Simulation summary

| Compound | Symmetry | Method | Remark | Result |
|---|---|---|---|---|
| HgTiO3 | R-3c | DFT-r2SCAN | - | electric field gradient (EFG) V_zz at titanium nuclei -0.34 ×10²¹ V/m²; EFG asymmetry (Ti) 0.00; Ti NQCC (absolute value) 2.03 MHz; max. NQR freq. (Ti) 0.434 MHz; electric field gradient (EFG) V_zz at oxygen nuclei 3.60 ×10²¹ V/m²; EFG asymmetry (O) 0.82 |
| orthorhombic BaMg2MnSe4 | #63 | r2SCAN+rVV10 | - | elastic constant C44 6.7 GPa; elastic constant C55 31.0 GPa; elastic constant C66 32.4 GPa |
| monoclinic Li2CoGeO4 | #7 | r2SCAN+U shifted to the HSE06 gap | - | direct-transition absorption onset at α = 1 × 10⁴ cm⁻¹ 4.74 eV; calculated absorption onset relative to the band gap 0.73 eV; direct-transition absorption onset at α = 10 × 10⁴ cm⁻¹ 5.09 eV; direct optical absorption coefficient α at λ = 589 nm 0.00 per μm; ideal solar cell efficiency η (thickness L = 0.5 μm, direct absorption) 0.0 % |
| tetragonal Mg4Pd5In | #123 | DFT-r2SCAN | - | interband ε_2 at 3 eV 6.2; interband ε_2 at 5 eV 4.9 |
| orthorhombic MnFeP2 | #31 | DFT-r2SCAN | metallic, and in good metals electrons carry most of the heat | K/μ 0.93; longitudinal elastic wave velocity (v_l) 6.34 km/s; shear-wave speed c_s 4.22 km/s; average sound speed v_avg 4.61 km/s; Debye temperature 597 K; minimal lattice thermal conductivity (k_min) 1.6 W/m·K |
| tetragonal La2YMg5 | #139 | DFT-r2SCAN | - | interband ε_2 at 3 eV 8.4; interband ε_2 at 5 eV 4.4 |
| CaNiIrP2 | I-4m2 | DFT-r2SCAN | - | average net Bader charge per Ca atom 1.38 e; average net Bader charge per Ni atom 0.14 e; average net Bader charge per Ir atom -0.63 e; average net Bader charge per P atom -0.45 e |
| Zr2TiNi2Pd2As4 | Pm | DFT-r2SCAN | - | elastic constant C11 204 GPa; elastic constant C12 102 GPa; elastic constant C13 90.7 GPa; elastic constant C22 217 GPa; elastic constant C23 107 GPa; elastic constant C33 249 GPa |
| monoclinic KIn3Cl4 | #13 | r2SCAN+rVV10 | - | average net Bader charge per K atom 0.85 e; average net Bader charge per In atom 0.74 e; average net Bader charge per Cl atom -0.77 e |
| orthorhombic C10H6Br2 | #62 | r2SCAN+rVV10 | - | energy offset between the first and second valence bands 0.00 eV |
| pyrochlore Er2V2O7 | - | r2SCAN+U | - | electric field gradient (EFG) V_zz at vanadium nuclei -6.83 ×10²¹ V/m²; EFG asymmetry (V) 0.00; V NQCC (absolute value) 8.59 MHz; max. NQR freq. (V) 1.84 MHz |
| Ba2LaAu | P4mm | DFT-r2SCAN | - | formation energy -0.38 eV/atom |
| orthorhombic CrPd3Au4 | #71 | DFT-r2SCAN | - | elastic constant C44 56.8 GPa; elastic constant C55 57.2 GPa; elastic constant C66 74.9 GPa |
| monoclinic Mg2Ag3In | #15 | DFT-r2SCAN | - | number of 4d electrons per silver atom in filled states 9.8; DOS-weighted average of E − E_F over occupied Ag 4d states -5.48 eV; number of 5s electrons per indium atom in filled states 1.4; DOS-weighted average of E − E_F over occupied In 5s states -6.06 eV; number of 5p electrons per indium atom in filled states 2.8; DOS-weighted average of E − E_F over occupied In 5p states -3.53 eV |
| La3Sn4 | Cmcm | DFT-r2SCAN | - | average Bader volume of La 25.9 Å³; average Bader volume of Sn 35.4 Å³ |
| tetragonal MnNiRuZn | #99 | DFT-r2SCAN | - | elastic constant C11 244 GPa; elastic constant C12 155 GPa; elastic constant C13 144 GPa; elastic constant C33 218 GPa; elastic constant C44 125 GPa; elastic constant C66 130 GPa |
| hexagonal NbP | #187 | DFT-r2SCAN | - | average Bader volume of Nb 14.1 Å³; average Bader volume of P 18.0 Å³ |
| orthorhombic RbLiMo3O10 | #62 | DFT-r2SCAN | - | energy offset between the first and second valence bands 0.00 eV |
| monoclinic La3Ni2Ga4 | #12 | DFT-r2SCAN | - | interband ε_2 at 3 eV 11; interband ε_2 at 5 eV 6.9 |
| tetragonal Hf4NiGa | #97 | DFT-r2SCAN | - | spectral width of the hyperbolic regime 0.00 eV; mean imaginary dielectric constant ε₂ due to interband transitions at wavelengths of 800 to 2500 nm 55 |
| cubic K9Fe2O7 | #198 | r2SCAN+U | - | ΔE_hull 0.0 meV per atom; mass density 2.92 g/cc |
| hexagonal Hf4SnC2S | #187 | DFT-r2SCAN | - | interband ε_2 at 3 eV 12; interband ε_2 at 5 eV 9.2 |
| orthorhombic Zr6FeZn5 | #71 | DFT-r2SCAN | - | J_s 0.017 T; spin polarization of the density of states at the Fermi level 61 % |
| RbOs2O8 | P-1 | r2SCAN+rVV10 | - | magnetic moment 0.09 μ_B/atom |